## TlSe-type KInS2 [I4/mcm]
HSE06 results
theoretical VBM–CBM gap: 3.26 eV

## Ti5Se4 [I4/m], (110) surface, d_slab = 13.6 Å
r2SCAN+SOC results
theoretical VBM–CBM gap: 0.00 eV

## Mo2SSe2Te [Cm]
HSE06+D3 results
theoretical VBM–CBM gap: 1.25 eV

## V5Ge [Cmmm], (100) surface, d_slab = 10.3 Å
SG4 results
theoretical VBM–CBM gap: 0.00 eV

## Sc6SiS5 [C2/m]
HSE06 results
theoretical VBM–CBM gap: 0.00 eV

## Hf3TiN4Se2 [Cm]
HSE06 results
theoretical VBM–CBM gap: 0.89 eV

## Ru4Rh3 [P6_3/m]
MS-B86bl results
theoretical VBM–CBM gap: 0.00 eV

## OsSbTe [P2_1/c], (100) surface, d_slab = 12.1 Å
HSE03 results
theoretical VBM–CBM gap: 0.44 eV

## CaAuBi [F-43m]
HSE12s results
theoretical VBM–CBM gap: 0.00 eV

## Ca3MoO6 [R-3]
r2SCAN results
theoretical VBM–CBM gap: 2.97 eV

## TaMnRh6 [P4/mmm]
r2SCAN+rVV10 results
theoretical VBM–CBM gap: 0.00 eV

## Sb2OS2 [Cmc2_1], (100) surface, d_slab = 5.8 Å
TASK results
remark: doubtful: the cells may differ in a second way, such as a distortion that only some of them made, so their differences needn't come from the stated change
theoretical VBM–CBM gap: 1.25 eV

## Ca2GeS4 [Fddd], (001) surface, d_slab = 7.5 Å
HSE06 results
theoretical VBM–CBM gap: 3.52 eV

## Mo8C3P [P422]
r2SCAN results
theoretical VBM–CBM gap: 0.00 eV

## VRh2Pt [Ama2], (100) surface, d_slab = 8.6 Å
PBEsol results
theoretical VBM–CBM gap: 0.00 eV

## TiVC2 [P6_3/mmc], (11-20) surface, d_slab = 7.4 Å
HSE06 results
theoretical VBM–CBM gap: 0.00 eV

## HfMoO4 [I41/amd]
PBEsol+DMFT results
theoretical VBM–CBM gap: 1.97 eV

## SmRh2Si2 [Fmmm]
HSE06 results
remark: doubtful
theoretical VBM–CBM gap: 0.00 eV

## Sn2GeSe3 [P3m1]
HISS results
theoretical VBM–CBM gap: 0.46 eV

## WCr4 [I4/m]
HSE06 results
theoretical VBM–CBM gap: 0.00 eV

## MgY2Sc, (110) film, approximately 7 Å thick
HSE06 results
theoretical VBM–CBM gap: 0.00 eV

## Ra2TlTaO6 [Fm-3m], (110) surface, d_slab = 12.0 Å
HSE06 results
theoretical VBM–CBM gap: 1.98 eV

## SbAsSSe2 [Cm]
HSE06+D3(BJ) results
theoretical VBM–CBM gap: 0.75 eV

## Na4TlI5 [Immm], (100) surface, d_slab = 9.1 Å
r2SCAN+rVV10 results
theoretical VBM–CBM gap: 3.24 eV